Calculated properties

When an O atom (bonded to 4 Zn; 3.21 Å from the defect) at interstitial H (charge +1; as a hydroxyl; nearest metals Zn at 2.3 Å, Zn at 2.5 Å, Zn at 2.5 Å, In at 2.6 Å and Zn at 2.7 Å) in amorphous In-Zn-O with In:Zn = 1:2 is calculated with r2SCAN (remark: such values missed their lab check; a learned potential made the glass), the ¹⁷O C_Q is 2.16 MHz and the EFG asymmetry parameter η is 0.63.
When the gas-phase dissociative electron attachment e⁻ + Ni(CO)3(NH3) → Ni(CO)3⁻ + NH3 is calculated with CCSD(T)//ωB97X-D3(BJ) (remark: not checked against measurements; some of this molecule's thresholds have a large triples correction), the thermochemical reaction threshold ΔE(0 K) is -0.26 eV.
We ran TASK on r2SCAN geometries on Zr-substituted GaAs (F-43m, 3.12% Zr occupancy on the Ga site, 6.9×10²⁰ cm⁻³) (regularly spaced neutral dopants, constrained to the pristine r2SCAN cell, no SO coupling) (remark: not checked against measurements) and found that its doping-induced valence band edge shift (aligned at the host cores) is -0.101 eV, its VBM spectral weight is 95 %, its projection of the VBM state onto Zr is 2.6 %, its valence band edge spin splitting (minority minus majority) is 0.018 eV, its ΔE<sub>C</sub> on doping (host-core aligned) is 0.027 eV and its Bloch character retained by the conduction band edge is 89 %.
When an ordered monolayer of the amine C10H6F17N (R-NH2 → RNH2*, R = 1H,1H,2H,2H-perfluorodecyl) on bare Ta(110) surface (1-molecule cell, 2.61 molecules/nm²) is calculated with optB88-vdW on rev-vdW-DF2 geometries (remark: this kind of calculation missed its lab check; such changes were mostly too negative; noisy by about 0.05 eV), the coating-induced work function change is -1.39 eV.
When a C atom (in C12H29N3Ta; bonded to 3 H and C; one of 7 alike) of the adsorbed product of the step O-H* + Ta(NtBu)(NEt2)3 → O-Ta(NtBu)(NEt2)2* + HNEt2 on ZrO<sub>2</sub>(-111) (monoclinic, hydroxylated, bridging OH at 4.5 nm⁻²) (adsorbed at an areal density of 0.75/nm²) is calculated with r2SCAN ΔSCF on r2SCAN+rVV10 geometries (remark: its lab check passed, but had no case like this; the product may have lower forms), the BE(C 1s) relative to E<sub>vac</sub> of the surface prior to adsorption (single-line experimental calibration) is 289.27 eV.
We ran r2SCAN+rVV10//rev-vdW-DF2 on the reaction SiN(CH2CH(CH3)(O))(CH3)2* → dmap* + Si* on Ni(111) (dmap: 1-dimethylamino-2-propoxide) (remark: not checked against measurements) and found that its reaction energy E<sub>rxn</sub>, non-interacting separate adsorbates is -0.37 eV.
We ran ωB97X-D3(BJ) on the gas-phase protolysis CoCp2 + CH3OH → Co(CH3O)Cp + CpH and found that its ΔS of reaction at 1 bar and 298 K is 47.5 J/(mol K).
When the gas-phase protolysis Mo((CH3)3CN)2(N(CH3)2)2 + CH3CH(CH3)OH → Mo(CH3CH(CH3)O)((CH3)3CN)2(N(CH3)2) + HN(CH3)2 is calculated with transition-state theory with Eckart tunneling on PBE0-D3(BJ)//ωB97X-D3(BJ) (remark: the same calculation in ωB97M-V missed its lab check on rates), the log10(k<sub>∞</sub>/cm³ molecule⁻¹ s⁻¹) at 100 °C is -18.5, the log10(k<sub>∞</sub>/cm³ molecule⁻¹ s⁻¹) at 200 °C is -18.3, the log10(k<sub>∞</sub>/cm³ molecule⁻¹ s⁻¹) at 300 °C is -18.1 and the log10(k<sub>∞</sub>/cm³ molecule⁻¹ s⁻¹) at 400 °C is -18.0.